- orthorhombic Sc2GaP [Cmcm, No. 63], -1% biaxial strain in the (001) plane: DFT-r2SCAN (remark: without LO-TO splitting) highest phonon wavenumber at q = 0 (without LO–TO splitting) 381 1/cm
- Cs2Ag2TiS4 [C222]: PET-MAD-S 1.6 (machine-learned potential) (remark: without LO-TO splitting) highest phonon wavenumber at q = 0 (without LO–TO splitting) 393 1/cm
- cubic CrSn4 [Im-3m, No. 229], on the lattice of CrAl4: DFT (LDA) (remark: without LO-TO splitting) highest phonon wavenumber at q = 0 (without LO–TO splitting) 433 1/cm
- rhombohedral Ir4P4TeSe3 [R3, No. 146], on the lattice of Ir4As4TeSe3: DFT-PBEsol (remark: without LO-TO splitting) highest phonon wavenumber at q = 0 (without LO–TO splitting) 375 1/cm
- orthorhombic BaHgSe2 [Amm2, No. 38]: DFT-PBEsol (remark: without LO-TO splitting) highest phonon wavenumber at q = 0 (without LO–TO splitting) 231 1/cm
- rhombohedral B2Al2P3Sb [R3m, No. 160]: DFT-PBEsol (remark: without LO-TO splitting) highest phonon wavenumber at q = 0 (without LO–TO splitting) 762 1/cm
- cubic Ir2Si [Fm-3m, No. 225]: DFT-r2SCAN (remark: without LO-TO splitting) highest phonon wavenumber at q = 0 (without LO–TO splitting) 386 1/cm
- rhombohedral Mg5ZnO6 [R32, No. 155], -1% biaxial strain in the (0001) plane: DFT-PBEsol (remark: without LO-TO splitting) highest phonon wavenumber at q = 0 (without LO–TO splitting) 557 1/cm
- monoclinic Li2PtO3 [C2/m, No. 12], at 5 GPa: r2SCAN+D3(BJ) (remark: without LO-TO splitting) highest phonon wavenumber at q = 0 (without LO–TO splitting) 632 1/cm
- cubic MgCu4Tl [F-43m, No. 216]: DFT-PBEsol (remark: without LO-TO splitting) highest phonon wavenumber at q = 0 (without LO–TO splitting) 298 1/cm
- rhombohedral NaLuPo2 [R-3m, No. 166], +2.4% uniaxial strain along [11-20], other dimensions held: DFT-r2SCAN (remark: without LO-TO splitting) highest phonon wavenumber at q = 0 (without LO–TO splitting) 143 1/cm
- cubic TaAlRu4 [F-43m, No. 216]: DFT-HSE06 (remark: without LO-TO splitting) highest phonon wavenumber at q = 0 (without LO–TO splitting) 354 1/cm